Computed values

Crystal  Symmetry  Theory  Worst-axis resistivity scaling figure of merit ρ0 × λ [×10⁻¹⁶ Ω m²]
hexagonal Zr₆Ni₂₀P₁₃ (zirconium nickel phosphide)  P-6, hexagonal  r²SCAN  60.1